monoclinic Mg-Ru-Ga compound MgRuGa$_2$ (space group #14) was studied in PET-OMat-S (machine-learned potential), where its formation energy per atom equals -0.33 eV per atom.
Within vdW-DF3-opt1, orthorhombic Ir-Rh-Ti-Al compound Ir$_6$Rh$_6$Ti$_3$Al (space group #42) (remark: doubtful: it includes the strain energy of another functional's geometry) is found to have a formation energy per atom of -0.63 eV per atom.
Within r²SCAN, monoclinic TiHf$_3$Br$_{10}$I$_2$ (space group #8) (remark: doubtful: it includes the strain energy of another functional's geometry) is found to have a formation energy per atom of -1.59 eV per atom.
Within DFT-LDA, RbNaCdO2 (space group C2/c) (remark: doubtful: it includes the strain energy of another functional's geometry) is found to have a formation energy per atom of -1.31 eV per atom.
cubic W-Pt compound W$_3$Pt (space group #223) was studied in GGA-PBEsol, where its formation energy per atom equals 0.00 eV per atom.
MgNi5AsP (space group C2/c) was studied in PET-OMat-S (machine-learned potential), where its formation energy per atom equals -0.37 eV per atom.
Within GGA-PBEsol, tetragonal lanthanum niobium manganese germanide (LaNbMnGe$_2$) (space group #119) is found to have a formation energy per atom of -0.49 eV per atom.
Within r²SCAN, orthorhombic yttrium germanide (Y$_2$Ge$_5$) (space group #59) is found to have a formation energy per atom of -0.56 eV per atom.